DFT results

Task: estimate the r2SCAN meta-GGA result for CsLa18O27 (C2/m).
Answer: atomic volume 20.1 Å3/atom

Q: What does r2SCAN+rVV10 give for the (011) face of Bi2MgTe4 (C2/m, #12)?
A: The surface formation energy is 0.41 J m⁻².

Q: What does r2SCAN meta-GGA give for BaBeTe2 (I-42d, #122)?
A: The magnetic moment is 0.00 μ_B/atom.

Task: estimate the r2SCAN meta-GGA result for Bi4MgO8 (P-1).
Answer: elongation ratio of the Wulff shape 1.4, Wulff shape flatness 1.22, Wulff area ratio A_{hkl}/A_total for the dominant form 32 %, average surface energy γ_avg of the Wulff particle 0.42 J m⁻² and nanoparticle formation energy (size 5 nm) -1.324 eV atom⁻¹

Q: What does r2SCAN meta-GGA give for Cs6SnO (C2/m, #12)?
A: The ρ_calc is 3.13 g/cm³, the energy above the convex hull of competing phases is 51 meV atom⁻¹, the atomization energy per atom is 1.78 eV atom⁻¹ and the density of states at the Fermi level is 0.26 per eV per atom.

Task: estimate the r2SCAN+rVV10 result for the (101) face of CuBeGaSeS2 (Cc, #9).
Answer: surface formation energy 0.66 J m⁻²

Task: estimate the r2SCAN meta-GGA result for Lu6Os6Ga17 (Fm-3m, #225).
Answer: magnetic moment 0.00 μ_B/atom

Task: estimate the r2SCAN meta-GGA result for the (110) face of SrHf2(CN2)5 (Pmmm, #47).
Answer: surface formation energy 0.32 J m⁻²

Q: What does r2SCAN+rVV10 give for KCa2Y2Mg2Co6Si6 (I4/mmm)?
A: The atomic volume is 18.7 Å3/atom.

Task: estimate the r2SCAN meta-GGA result for RbK2Li9Nb12O24 (P-31m, #162).
Answer: computed band gap 1.79 eV

Q: What does r2SCAN meta-GGA give for Ba4PoO6 (R-3c, #167)?
A: The energy above the convex hull of competing phases is 8 meV atom⁻¹.

Task: estimate the r2SCAN+U+rVV10 result for MnTa2F12 (R-3, #148) (remark: the magnetic order is undecided).
Answer: site magnetic moment (max.) 4.27 μB, magnetization 0.29 T and E(lowest non-FM order) − E(FM) 0.0 meV per magnetic atom